Relaxed structures from a DFT study of Si on Y's site next to a vacancy of Y in Y2O3 (Ia-3)

They can include metastable forms and reference structures, such as a clean host or a free molecule. Learned potentials proposed many of the starting structures, and made any amorphous part.

A periodic cell (O96SiY62, charge -2), relaxed in HSE06:
159
Lattice="0 -10.5872 -10.5872 10.5872 0 10.5872 -10.5872 -10.5872 0" pbc="T T T"
O -1.573 -11.862 -9.435
O -4.122 -14.273 -9.325
O -6.57 -16.982 -8.955
Y -7.948 -18.55 -8.032
Y -4.948 -15.86 -7.944
Y -2.626 -13.23 -7.944
Y -0.315 -10.598 -7.948
O -6.571 -14.707 -6.923
O -4.014 -11.746 -6.925
O 1.334 -9.434 -6.902
O -6.139 -20.016 -6.834
O -4.185 -17.493 -6.581
O -1.144 -12.193 -6.584
O -8.964 -17.159 -6.475
O -3.683 -14.614 -6.461
O -1.567 -9.326 -6.46
Y -5.299 -13.229 -5.659
Y 0.024 -7.942 -5.642
Y -2.662 -16.225 -5.269
Y -7.94 -15.526 -5.29
Y -2.647 -10.936 -5.284
Y 2.647 -10.339 -5.296
Y -5.258 -18.559 -4.96
Y -0.002 -13.231 -4.943
O -6.909 -17.201 -4.197
O -1.567 -14.633 -4.178
O -3.683 -19.919 -4.111
O -6.445 -14.272 -4.071
O -4.159 -12.199 -4.071
O 1.551 -11.836 -4.062
O -3.673 -9.31 -4.129
O -1.176 -17.49 -4.016
O 1.146 -9.006 -4.026
O -1.154 -6.899 -4.028
O -4.061 -17.136 -3.763
O 4.031 -9.453 -3.768
O -9.342 -14.718 -3.736
O 1.279 -14.719 -3.68
O -1.272 -11.752 -3.734
Y 2.639 -7.954 -2.664
Y -0.325 -5.291 -2.653
Y -2.661 -18.504 -2.618
Y -0.363 -15.871 -2.629
Y -5.667 -15.843 -2.619
Y -2.719 -13.272 -2.637
Y -7.869 -13.199 -2.596
Y 2.633 -13.227 -2.645
Y -4.94 -10.655 -2.596
Y 0.305 -10.599 -2.636
Y 5.641 -10.591 -2.646
Y -2.655 -7.946 -2.639
O -3.855 -14.981 -1.827
O -6.691 -11.548 -1.682
O -1.285 -20.025 -1.609
O 1.278 -17.04 -1.605
O 4.022 -11.735 -1.609
O -1.281 -9.406 -1.576
O 1.24 -6.512 -1.616
O -7.159 -14.796 -1.368
O -3.425 -11.699 -1.374
O -1.143 -14.27 -1.263
O -9.437 -12.194 -1.258
O 1.158 -12.195 -1.252
O 6.447 -9.007 -1.266
O 4.134 -6.969 -1.28
O -1.15 -3.694 -1.259
O 6.896 -11.863 -1.161
O 1.594 -9.33 -1.153
O -4.149 -8.95 -1.21
O -1.611 -6.558 -1.156
O -1.583 -17.167 -1.147
O 3.686 -14.596 -1.147
Y 0.005 -18.539 -0.357
Y 5.292 -13.235 -0.347
Y -0.022 -7.947 -0.337
Y 2.635 -16.218 -0.004
Y -2.741 -15.503 -0.03
Y -7.833 -10.865 0.027
Y 2.629 -10.938 0.002
Y -2.698 -10.274 -0.024
Y 7.953 -10.25 0
Y 2.649 -5.648 -0.022
Y -2.629 -4.951 0.005
Y 5.286 -7.955 0.348
Y -5.357 -7.91 0.331
Y -0.032 -13.23 0.351
Y 0.067 -2.648 0.352
O -7.133 -8.995 0.854
O 1.596 -14.602 1.148
O 6.905 -6.62 1.137
O -1.626 -11.837 1.175
O 3.675 -9.334 1.168
O -3.681 -6.594 1.175
O 1.649 -4.02 1.199
O 1.148 -17.478 1.279
O 4.128 -12.199 1.263
O -1.25 -8.979 1.299
O 9.447 -8.999 1.272
O 1.126 -6.914 1.287
O -4.07 -14.4 1.355
O -1.266 -14.677 1.629
O 1.248 -11.729 1.619
O 6.572 -9.451 1.607
O 4.021 -6.484 1.603
O -1.257 -4.143 1.609
O 1.321 -1.172 1.609
O -4.293 -9.582 1.793
O -6.321 -11.483 1.866
Y 0.336 -15.867 2.644
Y -2.727 -13.257 2.558
Y 2.634 -13.227 2.643
Y 4.943 -10.588 2.645
Y 2.639 -7.94 2.645
Y 7.95 -7.944 2.64
Y 5.644 -5.296 2.626
Y -0.389 -10.591 2.659
Si -5.337 -10.515 2.739
Y -2.669 -7.927 2.69
Y 0.369 -5.273 2.651
Y 2.725 -2.57 2.714
O -4.287 -11.492 3.63
O 1.246 -9.425 3.693
O -1.3 -6.463 3.689
O 9.326 -6.451 3.688
O 4.038 -4.162 3.684
O 1.146 -14.259 4.008
O -1.259 -12.174 4.029
O 4.137 -8.974 4.01
O 6.484 -6.902 4.029
O 1.178 -3.673 4.017
O 3.683 -11.845 4.12
O 1.594 -6.558 4.147
O -1.632 -9.31 4.159
O 6.903 -3.962 4.175
O 3.451 -1.56 4.502
Y -0.002 -7.936 4.961
Y 5.237 -2.661 4.996
Y -2.665 -10.925 5.317
Y 2.648 -10.233 5.304
Y 7.942 -5.629 5.288
Y 2.649 -4.936 5.294
Y -0.007 -13.228 5.636
Y 5.299 -7.946 5.646
O 1.57 -11.841 6.418
O 3.691 -6.559 6.454
O 8.976 -4.023 6.468
O 1.166 -8.966 6.563
O 4.146 -3.713 6.597
O 6.459 -1.604 6.552
O -1.291 -11.739 6.899
O 4.038 -9.395 6.862
O 6.57 -6.446 6.901
Y 4.955 -5.295 7.941
Y 7.955 -2.654 7.949
Y 0.365 -10.603 7.955
Y 2.664 -7.968 7.956
O 6.571 -4.135 8.992
O 4.144 -6.851 9.311
O 1.56 -9.337 9.397

A periodic cell (O96SiY62, charge -2), relaxed in DD-r2SCAN (26.7% exact exchange):
159
Lattice="0 -10.5661 -10.5661 10.5661 0 10.5661 -10.5661 -10.5661 0" pbc="T T T"
O -1.569 -11.839 -9.418
O -4.113 -14.244 -9.307
O -6.556 -16.948 -8.937
Y -7.928 -18.514 -8.012
Y -4.939 -15.827 -7.929
Y -2.62 -13.203 -7.929
Y -0.311 -10.577 -7.934
O -6.558 -14.677 -6.912
O -4.006 -11.723 -6.914
O 1.332 -9.415 -6.889
O -6.125 -19.978 -6.823
O -4.178 -17.459 -6.57
O -1.141 -12.168 -6.571
O -8.945 -17.124 -6.464
O -3.676 -14.584 -6.45
O -1.563 -9.307 -6.449
Y -5.288 -13.202 -5.648
Y 0.023 -7.926 -5.63
Y -2.66 -16.191 -5.259
Y -7.925 -15.496 -5.282
Y -2.641 -10.912 -5.276
Y 2.64 -10.319 -5.287
Y -5.253 -18.526 -4.957
Y 0.001 -13.204 -4.937
O -6.898 -17.169 -4.191
O -1.563 -14.603 -4.172
O -3.677 -19.879 -4.105
O -6.432 -14.245 -4.067
O -4.149 -12.173 -4.067
O 1.548 -11.811 -4.055
O -3.664 -9.291 -4.123
O -1.176 -17.455 -4.007
O 1.144 -8.988 -4.02
O -1.151 -6.885 -4.021
O -4.058 -17.103 -3.758
O 4.022 -9.435 -3.761
O -9.323 -14.687 -3.729
O 1.276 -14.689 -3.674
O -1.27 -11.73 -3.726
Y 2.632 -7.939 -2.659
Y -2.659 -18.465 -2.612
Y -5.654 -15.814 -2.618
Y -0.361 -15.839 -2.624
Y -7.855 -13.173 -2.597
Y -2.711 -13.246 -2.637
Y 2.628 -13.2 -2.641
Y -4.931 -10.632 -2.594
Y 0.3 -10.578 -2.63
Y 5.627 -10.569 -2.641
Y -2.649 -7.929 -2.634
Y -0.321 -5.279 -2.647
O -3.841 -14.958 -1.833
O -6.68 -11.523 -1.685
O -1.284 -19.983 -1.608
O 1.276 -17.006 -1.603
O 4.014 -11.711 -1.606
O -1.279 -9.387 -1.572
O 1.237 -6.499 -1.612
O -7.144 -14.766 -1.367
O -3.418 -11.677 -1.371
O -1.14 -14.239 -1.262
O -9.417 -12.169 -1.256
O 6.434 -8.989 -1.263
O 4.125 -6.956 -1.279
O -1.147 -3.686 -1.257
O 1.156 -12.17 -1.249
O 6.882 -11.838 -1.16
O 1.59 -9.311 -1.151
O -4.142 -8.931 -1.209
O -1.607 -6.544 -1.155
O -1.58 -17.131 -1.143
O 3.679 -14.567 -1.145
Y 0.006 -18.501 -0.354
Y 5.281 -13.208 -0.345
Y -0.023 -7.932 -0.334
Y 2.63 -16.184 -0.004
Y -2.734 -15.471 -0.031
Y 2.624 -10.914 0.001
Y -7.816 -10.845 0.027
Y -2.696 -10.253 -0.022
Y 7.937 -10.231 -0.001
Y 2.644 -5.635 -0.021
Y -2.623 -4.942 0.004
Y -0.034 -13.202 0.348
Y -5.345 -7.894 0.329
Y 5.276 -7.938 0.345
Y 0.067 -2.644 0.349
O -7.117 -8.977 0.853
O 1.591 -14.572 1.144
O 6.892 -6.605 1.134
O -1.624 -11.81 1.173
O 3.668 -9.315 1.165
O -3.674 -6.581 1.171
O 1.648 -4.013 1.198
O 1.147 -17.443 1.277
O -4.068 -14.365 1.348
O 4.12 -12.174 1.26
O -1.248 -8.96 1.295
O 9.428 -8.981 1.268
O 1.124 -6.9 1.285
O -1.267 -14.646 1.625
O 1.245 -11.705 1.616
O 6.559 -9.431 1.603
O 4.014 -6.472 1.6
O -1.253 -4.135 1.605
O 1.32 -1.17 1.605
O -4.287 -9.562 1.793
O -6.307 -11.453 1.867
Y 0.332 -15.835 2.635
Y -2.728 -13.223 2.551
Y 2.627 -13.2 2.636
Y 4.935 -10.566 2.638
Y 2.634 -7.924 2.64
Y 7.935 -7.927 2.633
Y 0.366 -5.263 2.647
Y 5.632 -5.285 2.619
Y -0.385 -10.569 2.654
Si -5.325 -10.492 2.733
Y -2.665 -7.912 2.684
Y 2.725 -2.566 2.701
O -4.281 -11.465 3.62
O 1.243 -9.406 3.686
O -1.298 -6.45 3.681
O 9.308 -6.439 3.68
O 4.032 -4.155 3.678
O 1.143 -14.231 3.999
O -1.259 -12.151 4.018
O 4.129 -8.955 4.002
O 6.471 -6.887 4.02
O 1.178 -3.665 4.007
O 3.675 -11.821 4.111
O -1.631 -9.292 4.15
O 1.591 -6.545 4.14
O 6.89 -3.953 4.164
O 3.446 -1.557 4.49
Y -0.003 -7.919 4.954
Y 5.229 -2.655 4.986
Y -2.661 -10.901 5.305
Y 2.643 -10.214 5.293
Y 7.927 -5.615 5.276
Y 2.645 -4.928 5.283
Y -0.009 -13.201 5.62
Y 5.289 -7.929 5.631
O 1.568 -11.818 6.403
O 3.683 -6.546 6.442
O 8.958 -4.015 6.455
O 6.446 -1.601 6.538
O 1.165 -8.948 6.55
O 4.139 -3.704 6.583
O 4.032 -9.377 6.848
O -1.289 -11.714 6.883
O 6.557 -6.432 6.886
Y 0.362 -10.582 7.938
Y 2.661 -7.953 7.942
Y 4.947 -5.284 7.925
Y 7.939 -2.648 7.933
O 6.558 -4.126 8.973
O 4.137 -6.838 9.293
O 1.557 -9.32 9.38

A periodic cell (O96SiY62, charge -2), relaxed in r2SCAN:
159
Lattice="0 -10.6089 -10.6089 10.6089 0 10.6089 -10.6089 -10.6089 0" pbc="T T T"
O -1.575 -11.888 -9.458
O -4.132 -14.301 -9.343
O -6.585 -17.013 -8.974
Y -7.96 -18.587 -8.044
Y -4.96 -15.891 -7.962
Y -2.631 -13.256 -7.961
Y -0.31 -10.62 -7.966
O -6.587 -14.738 -6.939
O -4.02 -11.768 -6.942
O 1.339 -9.455 -6.918
O -6.149 -20.059 -6.849
O -4.197 -17.529 -6.599
O -1.143 -12.218 -6.6
O -8.983 -17.194 -6.488
O -3.691 -14.641 -6.473
O -1.57 -9.343 -6.473
Y -5.31 -13.255 -5.67
Y 0.024 -7.958 -5.652
Y -2.67 -16.255 -5.281
Y -7.957 -15.56 -5.303
Y -2.652 -10.955 -5.297
Y 2.653 -10.36 -5.31
Y -5.274 -18.599 -4.978
Y 0 -13.258 -4.958
O -6.926 -17.238 -4.208
O -1.57 -14.661 -4.19
O -3.692 -19.957 -4.124
O -6.457 -14.302 -4.08
O -4.168 -12.223 -4.08
O 1.555 -11.861 -4.075
O -3.679 -9.327 -4.141
O -1.179 -17.526 -4.022
O 1.145 -9.025 -4.033
O -1.154 -6.913 -4.036
O -4.072 -17.17 -3.772
O 4.036 -9.474 -3.776
O 1.283 -14.751 -3.688
O -9.358 -14.748 -3.743
O -1.278 -11.775 -3.74
Y 2.638 -13.254 -2.652
Y 5.649 -10.612 -2.652
Y 2.643 -7.971 -2.67
Y -0.322 -5.301 -2.659
Y -2.67 -18.54 -2.623
Y -5.677 -15.877 -2.627
Y -0.361 -15.904 -2.635
Y -2.724 -13.299 -2.646
Y -7.885 -13.226 -2.606
Y -4.951 -10.676 -2.603
Y 0.301 -10.62 -2.641
Y -2.659 -7.961 -2.645
O -3.861 -15.014 -1.835
O -6.704 -11.574 -1.687
O -1.29 -20.066 -1.614
O 1.283 -17.074 -1.61
O 4.028 -11.757 -1.613
O -1.287 -9.428 -1.579
O 1.245 -6.522 -1.619
O -7.168 -14.82 -1.366
O -3.436 -11.73 -1.37
O -1.144 -14.297 -1.269
O -9.457 -12.219 -1.263
O 1.158 -12.22 -1.257
O 6.458 -9.025 -1.27
O 4.144 -6.984 -1.287
O -1.15 -3.701 -1.264
O 6.91 -11.888 -1.162
O 1.596 -9.347 -1.154
O -4.161 -8.967 -1.218
O -1.613 -6.573 -1.158
O -1.588 -17.202 -1.146
O 3.693 -14.624 -1.148
Y 0.006 -18.577 -0.355
Y 5.303 -13.262 -0.346
Y -0.023 -7.964 -0.334
Y 2.641 -16.248 -0.004
Y -2.746 -15.534 -0.03
Y 2.634 -10.958 0.001
Y -7.847 -10.89 0.029
Y -2.708 -10.294 -0.022
Y 7.969 -10.273 -0.001
Y 2.655 -5.658 -0.021
Y -2.634 -4.963 0.004
Y -0.035 -13.255 0.348
Y 5.297 -7.971 0.346
Y -5.365 -7.924 0.328
Y 0.068 -2.655 0.35
O -7.145 -9.013 0.856
O 1.597 -14.629 1.147
O 6.92 -6.633 1.137
O -1.63 -11.86 1.175
O 3.682 -9.351 1.167
O -3.687 -6.608 1.174
O 1.654 -4.028 1.2
O 1.15 -17.515 1.284
O -4.091 -14.422 1.35
O 4.138 -12.224 1.267
O -1.25 -8.996 1.302
O 9.468 -9.017 1.275
O 1.126 -6.928 1.292
O -1.275 -14.707 1.632
O 1.252 -11.75 1.622
O 6.587 -9.472 1.61
O 4.028 -6.496 1.606
O -1.261 -4.154 1.612
O 1.326 -1.174 1.612
O -4.299 -9.6 1.795
O -6.331 -11.504 1.868
Y 0.332 -15.899 2.647
Y -2.741 -13.277 2.56
Y 2.638 -13.254 2.647
Y 4.956 -10.609 2.649
Y 7.966 -7.96 2.644
Y 5.654 -5.307 2.629
Y -0.387 -10.612 2.665
Si -5.344 -10.536 2.742
Y 2.644 -7.956 2.651
Y -2.675 -7.943 2.694
Y 0.366 -5.284 2.658
Y 2.737 -2.577 2.711
O -4.293 -11.516 3.634
O 1.25 -9.446 3.701
O -1.305 -6.473 3.696
O 9.343 -6.463 3.694
O 4.046 -4.175 3.692
O 1.145 -14.288 4.013
O -1.262 -12.201 4.033
O 4.148 -8.991 4.016
O 6.495 -6.916 4.034
O 1.182 -3.678 4.021
O 3.689 -11.871 4.13
O -1.637 -9.327 4.169
O 1.597 -6.573 4.158
O 6.919 -3.969 4.181
O 3.461 -1.564 4.507
Y -0.003 -7.952 4.975
Y 5.251 -2.667 5.007
Y -2.671 -10.945 5.326
Y 2.653 -10.256 5.314
Y 7.959 -5.637 5.297
Y 2.655 -4.949 5.304
Y -0.009 -13.254 5.642
Y 5.31 -7.962 5.654
O 1.574 -11.867 6.428
O 3.698 -6.575 6.466
O 8.994 -4.029 6.478
O 1.167 -8.983 6.579
O 4.157 -3.719 6.611
O 6.47 -1.608 6.567
O -1.296 -11.759 6.912
O 4.046 -9.418 6.877
O 6.586 -6.456 6.914
Y 0.363 -10.625 7.97
Y 2.672 -7.986 7.974
Y 4.968 -5.305 7.957
Y 7.972 -2.659 7.965
O 6.586 -4.145 9.009
O 4.155 -6.866 9.329
O 1.566 -9.357 9.42
